DFT results

crystal  case  functional  remark  result
clean ruthenium (0001) surface  reaction AlMe2(OiPr) → AlMe(OiPr)* + Me* (dissociative adsorption), slab model with a 1.01 nm² lateral cell  RPBE//r2SCAN+rVV10  not checked against measurements  product energy referenced to the separated reactants -0.48 eV; energy of reaction from isolated reactants to product, at the best site identified -0.86 eV
Al(CH$_3$)F* fragmentation step giving AlF* + CH$_3$* on an Mo(110) slab  -  RPBE//rev-vdW-DF2  this method puts whole depositions too far uphill  Δ$_r$E for separately adsorbed species -0.41 eV